First-principles data

| formula | space group | experiment | theory | calculated bandgap [eV] |
|---|---|---|---|---|
| AlAu | #12 | AlAu (monoclinic B31, P21/m): band gap = 0 eV (metallic, no gap) | DFT-r2SCAN | 0.0 |